Calculated properties

formula & symmetry & functional & bulk modulus B$_0$ [GPa] \\
\hline
CaYAuAg & F-43m & PET-OMat-S (machine-learned potential) & 58 \\
Cr1 S8 Sb3 & R$\bar{3}$m, No. 166 & rVV10 & 37 \\
Ag3 Al3 Cu2 & P3m1, No. 156 & PET-MAD-S 1.6 (machine-learned potential) & 102 \\
HfZrMnSi2 & C2/m & r2SCAN & 168 \\
Zr3Ni2PdAl3 & P-62m & PET-OMat-S (machine-learned potential) & 128 \\
Al8 Rh1 Y2 & P4/mmm, No. 123 & PET-OMat-S (machine-learned potential) & 86 \\
Cd1 Sb4 Sn2 Zn1 & I$\bar{4}$, No. 82 & GAM & 31 \\
Al5 Co6 Nb1 & Cmmm, No. 65 & PBEsol & 194 \\
In5NP4 & R3m & PBEsol & 72 \\
Cs3Rb2AuSb2 & R-3m & r2SCAN & 16 \\
Cd3 Ga1 In1 O6 & R3m, No. 160 & PBEsol & 131 \\
InGeO3 & P-31m & PBEsol & 107 \\
Cr3 Cs1 K2 Te6 & C2/m, No. 12 & MACE-MPA-0 (machine-learned potential) & 31 \\
Na2 Pt1 Se2 & Cmc2$_1$, No. 36 & r2SCAN & 38 \\
Sr2CaPbSe4 & P2/m & PBEsol & 49 \\
Pt1 S1 Se3 Zr1 & Cm, No. 8 & PET-OMat-S+D3(BJ) (machine-learned potential) & 43 \\